Within rev-vdW-DF2//r2SCAN+rVV10, the reaction APTES → C9H22NO3Si* + H* (by N-H scission, opening one of the surface's Si-O bonds; APTES = (3-aminopropyl)triethoxysilane) on OH-terminated amorphous SiO2 (4.1 OH nm⁻²) (1.45 nm² cell) (remark: r2SCAN+rVV10 missed its lab check on barriers; a lower path may exist; one patch of a glass that a learned potential made; the slab has a lower form) is found to have an activation barrier (from the adsorbed state) of 1.26 eV and a transition-state energy (relative to the separated reactants) of -0.40 eV.
Within r2SCAN+rVV10, the reaction Si-H* + SiH3(NSi2H6) → Si-NSi2H6* + SiH4 (ligand's swap with surface hydrogen) on H:Si(100)-2×1 with both atoms of every dimer singly terminated (1.18 nm² cell) (remark: not checked against measurements; the saddle covers only part of the step) is found to have an activation barrier (from the adsorbed state) of 1.69 eV, a transition-state energy (relative to the separated reactants) of 1.24 eV, a reverse barrier (from the adsorbed products) of 1.55 eV and an overall barrier (largest rise from any state to a later one, desorption included) of 1.69 eV.
Within rev-vdW-DF2//r2SCAN+rVV10, the reaction N-H* + SiH2Cl2 → N-SiHCl2* + H2 (first ligand exchange) on β-Si3N4(0001) surface with 6.0 NH2/nm² and 6.0 NH/nm² (1.50 nm² cell) (remark: r2SCAN+rVV10 missed its lab check on barriers; other bonds change too) is found to have an activation barrier (from the adsorbed state) of 1.15 eV, a transition-state energy (relative to the separated reactants) of 0.65 eV, a reverse barrier (from the adsorbed products) of 1.72 eV and an overall barrier (largest rise from any state to a later one, desorption included) of 1.15 eV.